1. monoclinic Sr2SnSe3 (C2/c): r2SCAN B0 47 GPa
2. Mo2Si (I4/mcm): r2SCAN density 8.44 g/cm^3, energy relative to competing phases 61 meV per atom, cohesion energy 5.62 eV atom⁻¹, DOS(EF) 0.72 per eV per atom